SrBa<sub>3</sub> (C2/m) / r2SCAN / unit cell dimension a 9.025 Å / unit cell dimension b 9.023 Å / c-axis length 13.50 Å / mass density 3.202 g/cm3 / mean distance to the closest neighbouring atom 4.496 Å / β (conventional cell) 109.5 deg